Calculated properties

Q: What does r2SCAN meta-GGA give for Co2Ag2In3Sb3 (space group P3m1) (-2.4% uniaxial strain along [1-100])?
A: The avg. transverse strain εT is 1.005 %.

Task: estimate the PBEsol+D3(BJ)-ATM result for SrGeCl6 (space group Fm-3m) (remark: doubtful).
Answer: direction-averaged hole mass mh (harmonic mean) 2.027 m0

Q: What does HSE06 hybrid DFT give for Ag5S2Cl (space group C2/m)?
A: The calculated bandgap energy is 1.87 eV.

Q: What does HSE06 hybrid DFT give for InB3N2As2 (space group Pmm2)?
A: The calculated bandgap energy is 0.44 eV.

Task: estimate the r2SCAN meta-GGA result for TaSrB4 (space group P6/mmm).
Answer: mass per unit volume 7.768 g cm⁻³, average nearest-neighbor distance 2.096 Å, cell length a 3.126 Å, unit-cell edge length c 7.875 Å and average of the 12 shortest interatomic distances from the Ta site 2.448 Å

Task: estimate the rev-vdW-DF2 result for Au2TeBr6 (space group R-3) (remark: doubtful).
Answer: unit-cell edge length c 18.82 Å

Task: estimate the DFT (PBEsol) result for Ti5MoFe6 (space group Immm) (+1.2% uniaxial strain along [100]).
Answer: cell length a 4.183 Å, b-axis length 5.822 Å, unit-cell edge length c 12.33 Å, mass per unit volume 7.416 g cm⁻³, average nearest-neighbor distance 2.513 Å and shortest bond length from Fe to its first coordination sphere 2.511 Å

Q: What does r2SCAN meta-GGA give for Ni3Sr2O8 (space group C2/m)?
A: The electron effective mass m* is 2.27 m0.